Computed values

Within DFT-r2SCAN, NiPt2Sn6 (space group Immm) is found to have a net magnetization of 0.0 μ_B/atom. Within r2SCAN+U, MgZnMnO₄ (space group #91) is found to have a net magnetization of 0.0 μ_B/atom. Ni₆Ge₂B (space group #189) was studied in DFT-r2SCAN, where its net magnetization equals 0.0 μ_B/atom. Within DFT-r2SCAN, Mn₄Fe₆Hg₃ (space group #115) is found to have a net magnetization of 0.0 μ_B/atom. Within DFT-r2SCAN, Sc₂GeTe (space group #63) is found to have a net magnetization of 0.0 μ_B/atom. Within DFT-r2SCAN, K3Sr2Ca2Bi3F20 (space group Cmmm) is found to have a net magnetization of 0.0 μ_B/atom. Within DFT-r2SCAN, ScTi5N4 (space group C2/m) is found to have a net magnetization of 0.0 μ_B/atom. Within r2SCAN+rVV10, BaSrNi₂O₆ (space group #187) is found to have a net magnetization of 0.0 μ_B/atom. Within DFT-r2SCAN, Rb₂Sr₂GeNb₂O₁₀ (space group #107) is found to have a net magnetization of 0.0 μ_B/atom. Within DFT-r2SCAN, Na₈HfGe₄Se₁₂ (space group #3) is found to have a net magnetization of 0.0 μ_B/atom. Within DFT-HSE06, NiCu₁₁Ge₄ (space group #11) is found to have a net magnetization of 0.0 μ_B/atom. Within r2SCAN+rVV10, CsSbS2 (space group C2/c) is found to have a net magnetization of 0.0 μ_B/atom.